Simulation summary

A vacancy–Ga defect pair (VIn–GaIn) in c-In₂O₃ (charge 0, spin 1/2, on the In site with 6 O at a mean 2.19 Å and the In site with 6 O at a mean 2.19 Å, about C1 symmetry, nucleus: In with 6 O at 2.10 to 2.47 Å, 3.33 Å from the atom with the most spin) was studied in HSE06 hybrid DFT, where its quadrupole coupling eQVzz/h of ¹¹⁵In equals 285 MHz, its field-gradient asymmetry η equals 0.21, its net spin on the atom (in its Voronoi cell) equals -0.001 electrons, its net s spin on the atom (in its PAW sphere) equals -0.001 electrons, its net p spin on the atom (in its PAW sphere) equals -0.001 electrons and its net d spin on the atom (in its PAW sphere) equals 0.001 electrons.
an atomic Cl adlayer on Si-terminated C49-TiSi₂(021) (a < c < b) (A = 1.36 nm²) was studied in RPBE//rev-vdW-DF2 (remark: not checked against measurements; the surface itself rearranges), where its mean formation energy per adsorbate (8.8 per nm², against Cl2(g)) equals -1.64 eV.
Within r²SCAN+rVV10//rev-vdW-DF2, NH₃ on MeCp-covered Ir(111) (MeCp coverage 1.9 nm⁻²) (A = 1.61 nm²) (remark: the same calculation in rev-vdW-DF2 missed its lab check on clean surfaces) is found to have an adsorption energy (negative if bound) of -0.96 eV.
the gas-phase dissociative electron attachment e⁻ + iBu → CH3CH(CH)CH3⁻ + H (parent molecule: isobutyl radical) was studied in B2GP-PLYP-D3(BJ)//ωB97X-D3(BJ) (remark: not checked against measurements), where its thermochemical threshold energy at 0 K equals 4.01 eV.
Boron trapped by the nickel vacancy in nickel silicide NiSi in Pnma (B adjacent to 4 Si and 1 Ni) was studied in r2SCAN meta-GGA, where its vibrational energy ħω of B in the fixed host (lowest of three modes) equals 52 meV, its vibrational energy ħω of B in the fixed host (middle of three modes) equals 71 meV and its vibrational energy ħω of B in the fixed host (highest of three modes) equals 74 meV.
A vacancy–Sn defect pair (VSi–SnSi) in Si-I (charge +1, spin 1/2, about C2h symmetry, nucleus: Sn with 6 Si at 2.87 to 2.89 Å, part of the defect, 2.87 Å from the atom with the most spin) was studied in HSE06 hybrid DFT (remark: sensitive to the k-mesh; the isotropic part lacks core polarization), where its isotropic ¹¹⁹Sn hyperfine coupling a equals 541 MHz and its axial ¹¹⁹Sn hyperfine coupling b (A∥ = a + 2b) equals 20.7 MHz.
The reaction SiH4(g) → SiH3* + H* (dissociative adsorption) at neighbouring atoms of two dimers in one row (bare Ge and bare Ge) on 2×1-reconstructed clean Ge(001) (surface supercell of 2.56 nm²) was studied in transition-state theory on r²SCAN+rVV10 (remark: this method missed its lab check on barriers; a lower path may exist), where its log10 of the rate of crossing the barrier in s⁻¹ (from the gas at 1 Torr, per free site, 300 °C) equals 0.6, its log10 of the rate of crossing the barrier in s⁻¹ (from the gas at 1 Torr, per free site, 400 °C) equals 0.9, its log10 of the rate of crossing the barrier in s⁻¹ (from the gas at 1 Torr, per free site, 500 °C) equals 1.2, its log10 of the rate constant of crossing the barrier in s⁻¹ (from the adsorbed state, 300 °C) equals 7.1, its log10 of the rate constant of crossing the barrier in s⁻¹ (from the adsorbed state, 400 °C) equals 7.8 and its log10 of the rate constant of crossing the barrier in s⁻¹ (from the adsorbed state, 500 °C) equals 8.4.
Within GGA-PBEsol, the band of the bend of OH bonded to two Sr (mixed with the skeletal bend at OH bonded to two Sr and Ti; 5 modes per cell) on hydroxylated tetragonal SrTiO3(001), SrO-ended, with 3.3 OH that bridge two Sr and 3.3 lattice OH per nm² (simulation cell of 1.2 nm²) (remark: such values missed their lab check in r2SCAN+rVV10; the real surface's full reconstruction is left out) is found to have a harmonic wavenumber (intensity-weighted mean) of 471 cm-1.
Within DD-r²SCAN + one-dimensional multiphonon theory with HSE06 coupling, substitutional Br on the O site (BrO) in corundum (Al₂O₃) (total magnetic moment 1 μB for q = +4 and 2 μB for q = +3, metastable configuration at q = +3) (remark: it has rearranged away from the named sites; one charge is never the lowest (negative U); the spin is unsure; an unsure charge correction; the repulsion is overstated; such values missed their lab check badly, and real capture can be far faster) is found to have a direct multiphonon capture cross-section at 300 K (hole capture at charge +3) of 8e-23 cm².
one Ta atom on free-standing monolayer 1T-PtSe2 with one Se vacancy in the upper face (where it lands from below) was studied in r²SCAN+rVV10, where its Bader charge of Ta equals 1.39 e, its Hirshfeld moment of Ta equals 0.94 μB, its net spin moment equals 3 μB, its shortest Ta-Se distance equals 2.38 Å and its shortest Ta-Pt distance equals 2.92 Å.
Si vacancy in Pd2Si in P-62m was studied in r2SCAN meta-GGA (remark: this method missed its lab check on diffusion in compounds; a lower path may exist; the crystal distorts easily, so it may depend on the cell), where its migration barrier (in the basal plane) equals 2.11 eV and its activation energy of diffusion, formation plus migration (in the basal plane, stoichiometric crystal at 300 °C) equals 3.56 eV.
Within ωB97M-V//ωB97X-D3(BJ), gaseous Ga(MeCp)Me (name: methyl(methylcyclopentadienyl)gallium) is found to have a Ga 4s share of the orbital emptied by vertical ionization of 38 %, a C 2p share of the orbital emptied by vertical ionization of 31 %, a Ga 4p share of the orbital emptied by vertical ionization of 21 %, a share of the orbital emptied by vertical ionization that lies outside the free atoms' occupied shells of 4 % and a root-mean-square radius of the orbital emptied by vertical ionization of 2.0 Å.
The reaction [I]* + Hf(NMe2)4 → NMe2* + [I]Hf(NMe2)3 (Hf(NMe2)4 = tetrakis(dimethylamido)hafnium) at a full inhibitor layer of iodoethane (bound by EtI → C2H5* + I*; 1.7 per nm²), less one molecule per cell, on amorphous HfO2 with 6.7 OH per nm² (1.19 nm² cell) was studied in r²SCAN+rVV10 (remark: not checked against measurements; in the adsorbed product the ligand only bridges to the surface; one patch of a glass that a learned potential made; other bonds change too), where its reaction energy (from the separated reactants to the adsorbed products) equals -1.93 eV.
the gas-phase ion-pair formation e⁻ + AcOMe → CH3OC(O)CH2⁺ (rearranged) + H⁻ + e⁻ (parent molecule: methyl acetate) was studied in ωB97M-V//ωB97X-D3(BJ) (remark: not checked against measurements), where its thermochemical threshold energy at 0 K equals 11.80 eV.
nickeline (NiAs) (single-crystalline, (0001) top surface, I ∥ [112̄0], specularity parameter p = 0 at all surfaces) was studied in r²SCAN + a Boltzmann size-effect model (remark: not checked against measurements; its bulk resistivity comes from a calculation that missed its lab check; the lattice has imaginary phonons at 295 K in one or more functionals), where its square-wire resistivity at 295 K (5 nm wide) equals 35.6 μΩ cm, its square-wire resistivity at 295 K (10 nm wide) equals 24.9 μΩ cm and its square-wire resistivity at 295 K (20 nm wide) equals 19.7 μΩ cm.
Within r²SCAN+rVV10, Ga-doped rutile TiO₂ with 1 Ga replacing Ti and 1 interstitial H per 8 formula units (lowest-energy configuration found, relaxed to zero stress, space group P1, parent rutile axes with a ≤ b) (remark: not checked against measurements; the cell is polar, so this may be a frozen ferroelectric's response; undoped rutile TiO2 comes out much too soft; includes local shifts around the defects) is found to have an ionic polarization from formal charges of 11.1 μC/cm².
tetragonal (P4mm) BaTiO₃(001) sandwiched between RuO₂-terminated SrRuO₃(001) electrodes under short-circuit conditions (17 cation planes thick, ending in BaO, cubic perovskite SrRuO3 strained to fit the film, abrupt single-domain model, planes counted from the interface that the polarization points away from) was studied in r²SCAN+rVV10 (remark: not checked against measurements), where its density of states at the Fermi level in cation plane 13 equals 2.1e-05 per eV per cation, its density of states at the Fermi level in cation plane 14 equals 0.0031 per eV per cation, its density of states at the Fermi level in cation plane 15 equals 0.00087 per eV per cation, its density of states at the Fermi level in cation plane 16 equals 0.050 per eV per cation and its density of states at the Fermi level in cation plane 17 equals 0.025 per eV per cation.
hydrogen at the coincidence-lattice interface of rhodium (111) with the nitrogen-terminated (111) face of TiN (one solute per 1.00 nm² of interface, lattice-matched at 16:13 surface cells with a 13.9° twist, mismatch strain of -0.4% and -0.4% taken up by TiN) was studied in GGA-PBEsol (remark: the same calculation in r2SCAN missed its lab check; an idealized interface, with no sites tried inside the TiN), where its Rice-Wang change in the work of separation per solute atom (negative if embrittling) (solute on the Rh fracture surface) equals -0.79 eV.
CHNH₂ on the (110) surface of molybdenum was studied in RPBE//rev-vdW-DF2 (remark: the same calculation in rev-vdW-DF2 missed its lab check), where its formation energy (against CH4(g), NH3(g) and H2(g)) equals 1.14 eV.
Within HSE06 ΔSCF on r²SCAN+rVV10 geometries, a surface Mg atom (bonded to 5 O, and to N of the adsorbate; level with the adsorbate-free surface's top heavy atom) beside intact adsorbed trisilylamine on bare, unpassivated (100) MgO (surface concentration Γ = 0.71 nm⁻²) (remark: its lab check passed, but had no case like this; its calibration, in a metal, may not carry over; at best metastable, as a reacted form is lower) is found to have a core-level Mg 2p3/2 binding energy (from the vacuum level of the adsorbate-free surface, calibrated to one measured line) of 53.78 eV.
Within RPBE//rev-vdW-DF2, the reaction TiI2* + H* → TiI* + HI* on Al-terminated Al3Ti(110) (remark: only an estimate, as no saddle converged) is found to have an activation barrier from the separately adsorbed reactants of 1.71 eV.
The reaction SiH3* → SiH2* + H* (decomposition of an adsorbed fragment; the group's H moves to a surface Si atom that is three or more bonds from its site, and its Si atom bonds to a surface Ge atom that is two bonds from its site) at the two atoms of one dimer (Si-SiH3 and Si-H) on otherwise clean 2×1 surface of fully strained Si₀.₅Ge₀.₅(001) on Si, in-plane strain −2.0% (surface supercell of 2.36 nm²) was studied in RPBE//r²SCAN+rVV10 (remark: not checked against measurements; a state with two lone dangling bonds may have a lower, spin-polarized form; one random arrangement of the alloy; the reference surface relaxed to a lower form), where its reaction energy equals 0.27 eV.
The reaction Al-O + NH3 → Al-NH2 + H-O of one molecule with one Al-O bond in vitreous Zr₂Al₂O₇ (at one 1.85 Å bond picked for a low transition state, with the attacked Al bonded to 5 O, and the leaving O to 1 Al and 3 Zr at angles of 91°, 101° and 110° to the bond, at the transition state) was studied in r²SCAN+rVV10 (remark: a learned potential made the glass; other bonds change too; the attacked bond doesn't fully break), where its imaginary wavenumber with the rest of the glass held still equals 422 cm-1, its distance from the attacked Al to the leaving O equals 1.98 Å, its distance from the attacked Al to the molecule's N equals 2.07 Å, its distance from the molecule's N to the transferred H equals 1.49 Å and its distance from the leaving O to the transferred H equals 1.10 Å.
Within HSE06 on r²SCAN+rVV10 geometries, polar o-HfO₂ co-doped with cation-site Gd (3.12%) and anion-site F (1.56%) (zero stress, one Hf₃₁GdO₆₃F special quasirandom structure (SQS)) (remark: not checked against measurements; 4f levels left out) is found to have a calculated band gap (counting any defect levels) of 6.11 eV.
Within r²SCAN+rVV10, TiO₂:Al (rutile, 4 Al_Ti + 2 V_O in 12 f.u.) (one quasi-random cell, stress-free, space group Pm) (remark: not checked against measurements) is found to have a share of O in the valence band edge of 0.98, a share of Ti in the conduction band edge of 0.90 and a share of O in the conduction band edge of 0.09.
Within r²SCAN with semicore states, an O atom (bonded to 2 Ga and 1 Zn at 1.84 to 2.03 Å) in amorphous phase of In-Ga-Zn-O with 3:1:1 cation stoichiometry (melt-quench model no. 1, without defects) (remark: such values missed their lab check; a learned potential made the glass; the sign means little, as η is near 1) is found to have a quadrupole coupling C_Q of ¹⁷O of 3.67 MHz.
the lutetium ruthenium boride LuRuB₂ in Pnma (r²SCAN geometry, b < a < c setting) was studied in LAK + Boltzmann transport with a constant mean free path (remark: the same calculation in r2SCAN missed its lab check), where its ordinary weak-field Hall coefficient at 295 K (negative if electron-like) (field along a) equals 4.29 ×10⁻¹⁰ m³/C, its ordinary weak-field Hall coefficient at 295 K (negative if electron-like) (field along b) equals 6.23 ×10⁻¹⁰ m³/C, its ordinary weak-field Hall coefficient at 295 K (negative if electron-like) (field along c) equals 2.97 ×10⁻¹⁰ m³/C and its ordinary weak-field Hall coefficient at 295 K (negative if electron-like) (averaged over directions) equals 4.50 ×10⁻¹⁰ m³/C.
Within HSE06 on r²SCAN geometries, a Ga atom (bonded to 4 O; 3.88 Å from the defect) at interstitial H (charge -1; as H on metal; nearest metals Ga at 1.6 Å, Ga at 2.0 Å, Ga at 2.7 Å, Ga at 2.8 Å and Ga at 3.2 Å) in amorphous-phase Ga₂O₃ (remark: such values missed their lab check; a learned potential made the glass; usually not the lowest form at this charge) is found to have a quadrupole coupling C_Q of ⁷¹Ga of 17.1 MHz.
Within HSE06 + Boltzmann transport with a constant mean free path, Zr5Ni4Al in P4/m (r2SCAN structure) (remark: not checked against measurements) is found to have a transverse orbital magnetoresistance Δρ/ρ (averaged over three axes, with field times mean free path at 100 T nm) of 1.3 %, a transverse orbital magnetoresistance Δρ/ρ (averaged over three axes, with field times mean free path at 1000 T nm) of 34 %, a longitudinal orbital magnetoresistance Δρ/ρ (averaged over three axes, with field times mean free path at 100 T nm) of 0.63 % and a longitudinal orbital magnetoresistance Δρ/ρ (averaged over three axes, with field times mean free path at 1000 T nm) of 11 %.
gaseous Zr(NMe2)2 (name: bis(dimethylamido)zirconium) was studied in B2GP-PLYP-D3(BJ)//ωB97X-D3(BJ) (remark: not checked against measurements; a ground state's spin is unsure; spin-contaminated), where its vertical electron affinity equals 0.17 eV and its adiabatic electron affinity equals 0.32 eV.
Within HSE06 ΔSCF on r²SCAN geometries, a Ga atom (neighbours O at 1.82, 1.84, 1.87 and 1.89 Å; nearest metal Zn at 3.11 Å) in low-density a-InGaZnO₄ model with ρ = 5.24 g·cm⁻³ (melt-quench model no. 7, without defects) (remark: not checked against measurements; a learned potential made the glass) is found to have a core-level Ga 2p binding-energy shift (relative to its element's mean in the defect-free film) of 0.09 eV.
the gas-phase reaction CH2NH → CHNH + H was studied in RPBE//PBE0-D3(BJ) (remark: not checked against measurements), where its reaction enthalpy at 298 K equals 372.0 kJ/mol.